First-principles data

PBEsol predicts that Ba₃HfZrTiO₉ in P3m1 has a lowest optical phonon at the zone centre (negative if imaginary) of 84.07 cm⁻¹. LDA gives WC-type molybdenum phosphide (+1.5% equibiaxial strain in (112̄0)) a density of states within about 0.2 eV of the Fermi level of 0.381 states/eV per atom, a mean Fermi velocity of 6.358 10⁵ m/s, an energy relative to the unstrained cell of 9.782 meV/atom and a mean in-plane stress, positive in tension of 7.379 GPa.